{"formula": "lanthanum oxytelluride", "sg": "I4/mmm, tetragonal", "xc": "r2SCAN meta-GGA", "enthalpy of formation [eV atom⁻¹]": -3.30}
{"formula": "diholmium tritelluride", "sg": "Fddd, orthorhombic", "xc": "r2SCAN+rVV10 with independent particles and HSE06's gap, at long wavelengths", "long-wavelength birefringence in the independent-particle approximation": 0.010, "independent-particle refractive index in the long-wavelength limit": 2.92}
{"formula": "Sc2TiN3", "sg": "C2/m", "xc": "r2SCAN meta-GGA", "cell volume per atom [A^3/atom]": 10.7}
{"formula": "Al2RuTiSi2", "sg": "F222, orthorhombic", "xc": "r2SCAN meta-GGA", "mass density [g/cm³]": 5.09, "cohesive energy of the solid [eV atom⁻¹]": 5.07, "density of states at the Fermi level [per eV per atom]": 0.545}
{"formula": "Sn2MoNb4Ti", "sg": "R3m, rhombohedral", "xc": "r2SCAN meta-GGA", "total magnetic moment per atom [μB/atom]": 0.13}
{"formula": "Al3ScN4", "sg": "R3m, rhombohedral", "case": "temperature: 300, grain: 20", "xc": "Boltzmann equation in PET-MAD, on a structure that the potential relaxed and DFT didn't", "relative weight of the Wigner coherence term in κ_lat at room temperature (BTE with an ML interatomic potential) [%]": 0.00, "4-phonon scattering normalised by total scattering for heat-transporting modes at room temperature (phonon Boltzmann equation, MLFF) [%]": 3.0, "phonon MFP at 50% of cumulative κ_L at room temperature from the Boltzmann transport equation with an MLIP [nm]": 62.1, "κ_lat (a axis, 300 K, MLIP-BTE) [W/m-K]": 83.55, "κ_ph,b (300 K, MLIP + BTE) [W/m-K]": 83.55, "c-axis κ_lat at room temperature from Boltzmann transport with a machine-learned force field [W/m-K]": 38.77}
{"formula": "AlScCO", "sg": "R-3m, rhombohedral", "xc": "HSE06 hybrid DFT", "calculated minimum direct band gap [eV]": 2.44, "mass density [g/cm³]": 3.59, "E_compound − E_competing phases [meV per atom]": 12}
{"formula": "ScY2Rb3Se3S3", "sg": "Cm, monoclinic", "xc": "r2SCAN meta-GGA", "rigidity modulus [GPa]": 27, "Young's modulus [GPa]": 68}